Computed values

Task: estimate the HSE06@PBE result for an atomically thin sheet of SiC [P-6m2] (number of layers: 2).
Answer: theoretical band gap 2.86 eV
In experiments on bulk SiC (phase not stated), the band gap is 2.3 eV (298 K, one of two polymorphs).